First-principles data

Ti occupying Mo sites at a symmetric tilt boundary in C11b MoSi<sub>2</sub> (boundary plane (112), tilt axis [1-10]), 1.22 solute atoms per nm² by DFT (r2SCAN) (remark: not checked against measurements) → ΔE<sub>seg</sub>, most stable site, referenced to the like site in bulk MoSi<sub>2</sub> (negative for binding) -0.97 eV